Simulation summary

| formula | space group | case | functional | result |
|---|---|---|---|---|
| Ta₂W₃N₅ | P6̄m2 | - | r2SCAN | density of states within about 0.4 eV of the Fermi level 0.372 states/eV per atom |
| hcp Mg | P63/mmc | neutral H interstitial, 36-atom cell | PBE | density of states within about 0.4 eV of the Fermi level 0.386 states/eV per atom |
| Ru₂CoNiAl₄ | Cmmm | substitutional Ir on the Ru site, 12.5% Ir | PBEsol | density of states within about 0.4 eV of the Fermi level 0.458 states/eV per atom |
| Hf₂TiVN₄ | Cmmm | substitutional Zr on the Hf site, 25% Zr | PBEsol | density of states within about 0.4 eV of the Fermi level 0.443 states/eV per atom; spin polarisation near the Fermi level 4.58 %; net spin moment of the cell 1.783 μB; largest spin moment on one atom 1.108 μB |